| Compound | Space group | System | Functional | Remark | Result |
|---|---|---|---|---|---|
| W2InLiO8 | C2/c | Zn substituting for Li, on 1 of 4 sublattice sites | vdW-DF2 | doubtful: it includes the strain energy of another functional's geometry | ΔE_sub 2.81 eV |
| SnAgCl3(0001) | R-3 | 12.0 Å slab | LDA | - | conduction band minimum below the vacuum level 4.15 eV |
| Au2AgInSb | P3m1 | (11-20) surface, 8.6 Å film | HSE | doubtful: it includes the strain energy of another functional's geometry | surface formation energy 0.41 J/m^2 |
| TaTi3C2 | R-3m | B substituting for C (next to 6 Ti), on 1 of 8 sublattice sites | r²SCAN+SOC | doubtful: it includes the strain energy of another functional's geometry | ΔE_sub 1.25 eV |
| AlMnLa3S7 | P63 | Zn substituting for Mn, on 1 of 4 sublattice sites | PBEsol+DMFT | not the ground state | maximum long-time d-shell magnetic moment in the paramagnetic phase 4.659 μ_B; maximum instantaneous local moment of a d shell 4.695 μ_B |
| CaAuAs | P63mc | - | PET-OMAD-S (machine-learned potential) | - | GH 31.84 GPa; E_Hill 81.76 GPa; elastic constant C11 150.8 GPa; elastic constant C12 76.93 GPa; elastic constant C13 28.78 GPa; elastic constant C33 67.06 GPa |
| Bi3PtBa(010) | Pmn21 | 19.6 Å slab | HSE | - | calculated band gap 0.00 eV |
| Sc3Co2Pd | P4/mmm | (110) surface, 4.4 Å film | PBEsol+SOC | - | work function 3.57 eV |
| MoCu2Cl6 | R-3 | two-dimensional crystal, layer number N = 1 | MS-B86bl | - | work function 5.72 eV |
| Sn2TiS6 | R-3 | - | PBEsol+DMFT | - | calculated band gap 0.60 eV |
| Sn3Zn4SiP8 | C2 | - | HSE | - | volume per atom 21.8 Å^3/atom |
| Ga4InAs4Sb(010) | Imm2 | 8.3 Å slab | r²SCAN+D3(BJ) | - | conduction band minimum below the vacuum level 3.88 eV |